According to r2SCAN meta-GGA, interstitial Se in HfTi3N4 (Pm-3m) has a change of the cell's net moment with one Se atom added of 0.00 μB.